| Crystal | System | Theory | Remark | Result |
|---|---|---|---|---|
| one Ir atom on free-standing monolayer 1H-MoSe2 with O in place of one Se of the upper face | where it lands from above | r2SCAN+rVV10 | this method missed its lab check | height above the sheet's mid-plane 2.27 Å |
| single Li atom on free-standing monolayer 1H-WSe2 with one Se of the top layer substituted by O | at the saddle point for penetration through the sheet | r2SCAN+rVV10 | - | height above the sheet's mid-plane -0.29 Å; Bader charge of Li 0.80 e; Hirshfeld moment of Li 0.03 μB; net spin moment 1 μB; shortest Li-W distance 2.23 Å; shortest Li-Se distance 2.30 Å |
| single Ta atom on free-standing monolayer 1H-MoS2 with one S of the top layer substituted by O | at the saddle point for penetration through the sheet | r2SCAN+rVV10 | - | height above the sheet's mid-plane -1.20 Å; Bader charge of Ta 1.69 e; Hirshfeld moment of Ta 0.01 μB; net spin moment 1 μB; shortest Ta-O distance 2.13 Å; shortest Ta-S distance 2.31 Å |
| one Ir atom on free-standing monolayer 1H-MoS2 with one S vacancy in the upper face, at 2% biaxial tension | where it lands from below | r2SCAN+rVV10 | this method missed its lab check | height above the sheet's mid-plane -2.61 Å |
| one Nb atom on free-standing monolayer 1H-WSe2 with one W vacancy | where it lands from above | r2SCAN+rVV10 | this method missed its lab check | height above the sheet's mid-plane 2.46 Å |
| isolated Ti atom on substrate-free 1H-WSe2 single layer with a same-side Se vacancy pair on nearest-neighbour sites of the upper face | adatom binding site reached from the lower side | r2SCAN+rVV10 | this method missed its lab check | height above the sheet's mid-plane -2.24 Å |
| isolated Ir atom on substrate-free 1H-WS2 single layer with a same-side S vacancy pair on nearest-neighbour sites of the upper face | where the adatom comes to rest after approaching the upper face | r2SCAN+rVV10 | this method missed its lab check | height above the sheet's mid-plane 1.75 Å |
| one bismuth atom on free-standing monolayer 1H-WSe2 with a vacancy of one tungsten and three of its selenium neighbours (cut from the upper face) | adatom binding site reached from the lower side | r2SCAN+rVV10 | this method missed its lab check | height above the sheet's mid-plane -2.22 Å |